NbW3 (space group Pm-3m), on the lattice of NbIr3 | r2SCAN (remark: doubtful) | elastic constant C11: -70.41 GPa